Calculated properties

[r2SCAN] La3Ag in P4/mmm: μ_0M_s = 0.078 T, spin polarization of the density of states at the Fermi level = -13 %
[r²SCAN+rVV10] V5Te8 in P-3m1: μ_0M_s = 0.33 T, spin polarization of the density of states at the Fermi level = 84 %